PBEsol on HSE06 geometries run on 4H-SiC, B–Ge complex (B_C–Ge_Si), 4H polytype, charge +1, spin 1, on the hexagonal site of Si and the quasi-cubic site of C, about C1 symmetry, nucleus: C with 3 Si at 1.88 to 1.89 Å and 1 Ge at 1.96 Å, 3.18 Å from the atom with the most spin (remark: the ground state is unsure) finished: isotropic ¹³C hyperfine coupling a = 3.64 MHz, axial ¹³C hyperfine coupling b (A∥ = a + 2b) = 4.34 MHz, net spin on the atom (in its Voronoi cell) = 0.102 electrons
DD-PBE0 on HSE06 geometries run on C in Fd-3m, Os on C's site, charge +1, spin 1/2, about D2d symmetry, nucleus: C with 4 C at 1.52 to 1.56 Å, 2.58 Å from the atom with the most spin, mean of 4 alike finished: isotropic ¹³C hyperfine coupling a = 36.7 MHz, axial ¹³C hyperfine coupling b (A∥ = a + 2b) = 4.24 MHz, net spin on the atom (in its Voronoi cell) = 0.032 electrons